{"compound": "CaRuSb₂Te₆", "space_group": "P2/m, No. 10", "method": "r2SCAN", "ΔH_f [eV/atom]": -0.42}
{"compound": "GeRu₂O₇", "space_group": "C2/c, No. 15", "method": "r2SCAN+rVV10", "ΔH_f [eV/atom]": -1.31}
{"compound": "La₂Re₂O₇", "space_group": "Fd3̄m, No. 227", "method": "r2SCAN", "ΔH_f [eV/atom]": -2.57}
{"compound": "FeInO₃", "space_group": "Pna2₁, No. 33", "method": "r2SCAN", "ΔH_f [eV/atom]": -1.70}
{"compound": "InTi₃N₅", "space_group": "P4/nmm, No. 129", "method": "r2SCAN", "ΔH_f [eV/atom]": -1.25}
{"compound": "LiTiSCl₃", "space_group": "P3̄1m, No. 162", "method": "rev-vdW-DF2", "ΔH_f [eV/atom]": -1.74}
{"compound": "ZnAlCrO₄", "space_group": "Imma, No. 74", "method": "r2SCAN+U", "ΔH_f [eV/atom]": -2.62}
{"compound": "La₇As₈", "space_group": "P1̄, No. 2", "method": "r2SCAN+rVV10", "ΔH_f [eV/atom]": -1.69}
{"compound": "SrCaNd2Co4", "space_group": "Pm", "method": "r2SCAN", "ΔH_f [eV/atom]": 0.05}
{"compound": "Zn₃CoTaN₄", "space_group": "Pm, No. 6", "method": "r2SCAN", "ΔH_f [eV/atom]": -0.38}
{"compound": "Cu₂AuGe", "space_group": "Pmma, No. 51", "method": "r2SCAN", "ΔH_f [eV/atom]": 0.00}
{"compound": "Ba₃RuP₃", "space_group": "P1̄, No. 2", "method": "r2SCAN", "ΔH_f [eV/atom]": -0.93}
{"compound": "NbMoMn₃P₅", "space_group": "Pmn2₁, No. 31", "method": "r2SCAN+rVV10", "ΔH_f [eV/atom]": -0.70}
{"compound": "NbPTe₃Se", "space_group": "P1, No. 1", "method": "r2SCAN+rVV10", "ΔH_f [eV/atom]": -0.37}
{"compound": "Sr3O2", "space_group": "Cmcm", "method": "r2SCAN", "ΔH_f [eV/atom]": -2.36}
{"compound": "Ga₃N₂", "space_group": "Pm, No. 6", "method": "r2SCAN", "ΔH_f [eV/atom]": -0.49}
{"compound": "CsBiMoSe5", "space_group": "P1", "method": "r2SCAN", "ΔH_f [eV/atom]": -0.66}
{"compound": "La₃YO₆", "space_group": "P3̄m1, No. 164", "method": "r2SCAN", "ΔH_f [eV/atom]": -3.71}
{"compound": "YSc₂Ge", "space_group": "P4₂/n, No. 86", "method": "r2SCAN", "ΔH_f [eV/atom]": -0.52}
{"compound": "NiCo₂SnO₆", "space_group": "C2/m, No. 12", "method": "r2SCAN+U+rVV10", "ΔH_f [eV/atom]": -1.32}
{"compound": "Ag₃Ga₂P₃", "space_group": "P3, No. 143", "method": "r2SCAN+rVV10", "ΔH_f [eV/atom]": -0.19}
{"compound": "In₂SbTe₅", "space_group": "P1, No. 1", "method": "r2SCAN+rVV10", "ΔH_f [eV/atom]": -0.27}
{"compound": "Ni2Th7N5", "space_group": "Cmmm", "method": "r2SCAN", "ΔH_f [eV/atom]": -1.31}
{"compound": "NaSrSb", "space_group": "P6̄2m, No. 189", "method": "r2SCAN+rVV10", "ΔH_f [eV/atom]": -1.03}